Crystal & Symmetry & Case & Functional & Result \\
\hline
antiperovskite Mg3NAs & Pm-3m & - & DFT-HSE06 & ρ 3.632 g cm⁻³; mean distance to the closest neighbouring atom 2.273 Å; cell parameter a 4.198 Å; avg. NN distance at the As site (12 neighbors) 2.969 Å \\
beryllium mercury telluride (Be$_3$HgTe$_4$) & P$\bar{4}$3m, #215 & -3% (110) biaxial strain & DFT-r2SCAN & ρ 6.218 g cm⁻³; mean distance to the closest neighbouring atom 2.473 Å; minimum distance from Hg to its nearest neighbors 2.714 Å; longest Hg bond length in the first coordination shell 2.730 Å; ε$_⊥$ (normal to the (110) plane) 2.243 % \\